Simulation summary

crystal & space group & case & functional & remark & result \\
\hline
ZrTa2C3 & P-3m1 & neutral Ta-on-Zr antisite, 24-atom cell & DFT (PBE) & - & D(E) averaged from about 0.4 eV below to about 0.4 eV above E_F 0.315 states/eV per atom \\
orthorhombic TiTaSi₄ & F222 & Zr atom occupying a Ta lattice site, doped with 16.7% zirconium & DFT (PBEsol) & - & D(E) averaged from about 0.4 eV below to about 0.4 eV above E_F 0.264 states/eV per atom \\
CoCuAl & F-43m & Ag substituting for Cu, 1 in 8 & DFT (PBEsol) & doubtful & D(E) averaged from about 0.4 eV below to about 0.4 eV above E_F 1.071 states/eV per atom; spin polarization ratio near the Fermi energy -48.87 % \\
trigonal InAlPSb & P3m1 & Si atom occupying a P lattice site, on 1 of 9 sublattice sites & DFT (PBE) & doubtful: the average over energy may be far from the value at the Fermi level itself, and can even change the other way & D(E) averaged from about 0.4 eV below to about 0.4 eV above E_F 0.114 states/eV per atom \\
hexagonal VWS₄ & P-6m2 & neutral S-on-W antisite, 24-atom supercell & PBE+D3(BJ) & - & D(E) averaged from about 0.4 eV below to about 0.4 eV above E_F 0.424 states/eV per atom; spin polarization ratio near the Fermi energy -14.92 %; cell spin magnetic moment 2.87 μB; maximum site-projected spin moment 0.680 μB \\
hexagonal La₂Pt₄Ga₃Al₃ & P6/mmm & - & PW91 & - & D(E) averaged from about 0.4 eV below to about 0.4 eV above E_F 0.415 states/eV per atom \\
hexagonal LiCd & P-6m2 & Ga atom occupying a Cd lattice site, on 1 of 18 sublattice sites & RPBE & - & D(E) averaged from about 0.4 eV below to about 0.4 eV above E_F 0.383 states/eV per atom \\
orthorhombic NbMo₃Se₈ & Pmm2 & - & r2SCAN meta-GGA & - & D(E) averaged from about 0.4 eV below to about 0.4 eV above E_F 0.300 states/eV per atom \\
monoclinic Ge₅Si₃C₄ & Pm & - & DFT (PBE) & - & D(E) averaged from about 0.4 eV below to about 0.4 eV above E_F 0.068 states/eV per atom \\
Cu3Au-type Ag₃Au & - & - & DFT (PBE) & - & D(E) averaged from about 0.4 eV below to about 0.4 eV above E_F 0.282 states/eV per atom; polarization-averaged intraband plasma energy 8.249 eV; direction-averaged resistivity scaling figure of merit (ρ_0λ) 9.748 10⁻¹⁶ Ω m²; alloy formation energy referenced to the Fm-3m phases of gold and silver -45.04 meV atom⁻¹ \\
hexagonal TaW₂Mo₂N₅ & P-6m2 & C atom occupying a N lattice site (next to 6 W), doped with 20% carbon & r2SCAN meta-GGA & - & D(E) averaged from about 0.4 eV below to about 0.4 eV above E_F 0.419 states/eV per atom \\
orthorhombic Pt₅NiGe₃Si & Amm2 & Sn atom occupying a Ge lattice site (7-fold site), on 1 of 9 sublattice sites & DFT-LDA & - & D(E) averaged from about 0.4 eV below to about 0.4 eV above E_F 0.390 states/eV per atom \\